DFT-r2SCAN predicts that an H atom (neighbours Ga at 1.66 Å (which has 3 O), Zn at 1.96 Å (4 O), In at 2.43 Å (5 O); nearest O at 2.54 and 2.58 Å) at an O vacancy holding one H (charge +1; as H on metal; the missing O was bonded to 2 In, 1 Ga and 1 Zn; nearest metals Ga at 1.9 Å, Zn at 2.1 Å, In at 2.3 Å, In at 2.7 Å and In at 3.2 Å) in In-Ga-Zn oxide (amorphous, 3:2:1 metal atomic ratio) (remark: such values missed their lab check, which had only other elements; a learned potential made the glass) has a ²H C_Q of 0.060 MHz and an EFG asymmetry parameter η of 0.30. LAK on r2SCAN geometries gives an H atom (neighbours Ga at 1.57 Å (which has 3 O), In at 2.07 Å (5 O); nearest O at 2.52 and 2.52 Å) at interstitial H (charge -1; as H on metal; nearest metals Ga at 1.6 Å, In at 2.1 Å, In at 2.6 Å, In at 3.2 Å and In at 3.5 Å) in a-In-Ga-O (cation ratio In:Ga = 2:1) (remark: such values missed their lab check, which had only other elements; a learned potential made the glass; usually not the lowest form at this charge) a ²H C_Q of 0.085 MHz and an EFG asymmetry parameter η of 0.19.